Calculated properties

vdW-DF2 predicts that Al substituting for Se in β-InSe (space group P63/mmc) (1 in 16) (remark: doubtful: it includes the strain energy of another functional's geometry) has a substitution energy of 2.26 eV.

DFT (r2SCAN) gives Ge₄Si₃ (space group Imm2, #44) a theoretical widest gap in the density of states around E_F of 0.619 eV and a theoretical highest occupied to lowest unoccupied eigenvalue gap of 0.619 eV.

HISS predicts that AgAuCaSr(1 1 0) (space group F-43m, #216) (5.2 Å thick) has a theoretical VBM–CBM gap of 0.00 eV.

DFT (PBEsol) gives FeNi₂(1 1 0) (space group I4/mmm, #139) (5.2 Å thick) a total magnetic moment per atom of 1.41 μB/atom.

EV93 predicts that Co₃Si(1 0 0) (space group I4/mmm, #139) (5.3 Å thick) has a total magnetic moment per atom of 0.97 μB/atom.

BEEF-vdW gives MgSeTe₃Zn₃(0 1 0) (space group Cm, #8) (6.4 Å thick) a valence band maximum below the vacuum level of 5.77 eV.

hybrid DFT (HSE06) predicts that P substituting for S (site 1 of 2) in Ge5S2SeTe2 (space group Cm) (25% P) has a theoretical highest occupied to lowest unoccupied eigenvalue gap of 0.000 eV.

DFT (r2SCAN) predicts that GaIrZn(10-10) (space group P-62m, #189) (14.4 Å thick) has an average nearest-neighbor distance of 2.557 Å, a vertical distance between the film's topmost and bottommost nuclei of 12.31 Å and a shortest interatomic distance of 2.476 Å.

SCAN predicts that the Zn_Si defect in SSiZr (space group P4/nmm, #129) (substituted fraction x = 1/8) has a theoretical highest occupied to lowest unoccupied eigenvalue gap of 0.000 eV.

PET-MAD-S 1.6 (machine-learned potential) gives Pt₃Ru₄ (space group I4/mmm, #139) (remark: without LO-TO splitting) a highest Γ-point phonon frequency of 255 cm-1.

r²SCAN+rVV10 gives the In_Zn defect in LN-type O₃TiZn (substituted fraction x = 1/8) a substitution energy of 1.19 eV.

DFT (r2SCAN) gives Mo substituting for Hf in HfZr3N2 (space group Cmmm) (1 in 4) a substitution energy of 1.56 eV.

DFT (PBEsol) gives the Ta_Y defect (next to 12 Cu, 1 Ga and 3 Y) in Cu₈GaY₃ (space group Cm, #8) (substituted fraction x = 1/9) a substitution energy of 1.81 eV.

DFT (r2SCAN) gives thenardite-type Cd₂O₄Si(0 0 1) (14.8 Å thick) a surface formation energy of 0.96 J m⁻².

r²SCAN+rVV10 predicts that the (110) surface of Ba2V2O7 (space group C2/m) (6.2 Å film) has a valence band maximum below the vacuum level of 5.64 eV.

DFT-LDA predicts that CuIr₂Zn₅ (space group I4/mmm, #139) (remark: doubtful) has a density of states within about 0.4 eV of the Fermi energy of 0.350 states/eV per atom.

rVV10 predicts that AlAu(1 0 0) (space group Pnma, #62) (12.4 Å thick) has a surface formation energy of 1.20 J m⁻².

AM05 gives the Ti_Sc defect in Cu₅Sc (space group F-43m, #216) (substituted fraction x = 1/4) a density of states within about 0.4 eV of the Fermi energy of 0.531 states/eV per atom.

DFT (r2SCAN) predicts that the V_Ba× defect in BaCoO₅Ru (space group C2/c, #15) (32-atom host supercell, chemical potentials taken from the elemental phases) (remark: doubtful) has a formation enthalpy of 8.25 eV.

DFT-LDA gives Ag₂CaS₂(11-20) (space group P-3m1, #164) (10.3 Å thick) a conduction band minimum below the vacuum level of 4.27 eV.

TPSS gives the Pb_Cr defect (4-fold site) in C₆Cr₂₃ (space group Fm-3m, #225) (substituted fraction x = 1/23) (remark: doubtful: it includes the strain energy of another functional's geometry) a substitution energy of 2.17 eV.

DFT-LDA gives the V_Al× defect (site 4 of 4) in Al₄AsIn₄P₇ (space group Pm, #6) (32-atom host supercell, chemical potentials taken from the elemental phases) (remark: doubtful: it includes the strain energy of another functional's geometry) a formation enthalpy of 4.62 eV.

DFT (PBEsol) predicts that the (110) surface of Ca2ScPd3 (space group P4/mmm) (9.5 Å film) has a density of states within about 0.2 eV of the Fermi energy of 0.449 states/eV per atom.

WC gives Ni₂Se₃Sn(0001) (space group P-3m1, #164) (10.1 Å thick) a WF of 4.58 eV.